PBEsol+DMFT predicts that hexagonal RhTiP (space group P-62m) has a largest lasting moment of a d shell in the paramagnet of 0.106 μB, a largest instantaneous moment of a d shell of 1.603 μB and a mass enhancement of the quasiparticles of 1.147.